With r2SCAN+rVV10, we obtain for initially bare Cu2O(111), after replacing 4.8 O per nm² by 2 Cl each (1.24 nm² cell) (remark: a rebuilt layer, which a real surface needn't reach; from a provisional projection) a mean ICOHP of the intact back bonds to Cu, O before the modification (surface Cu bonded to 1 Cl of the added atoms) of -1.18 eV and a mean ICOHP of the intact back bonds to Cu, O after the modification (surface Cu bonded to 1 Cl of the added atoms) of -1.02 eV.
Calculations on Mg on B's site next to Mg on B's site in h-BN in P63/mmc (at the measured lattice, charge -2) with DFT-r2SCAN yield a Bader charge of one B atom 3.5 Å from the defect center of 2.21 e, a Bader charge of one N atom 3.6 Å from the defect center of -2.21 e and a Bader charge of one B atom 3.9 Å from the defect center of 2.21 e.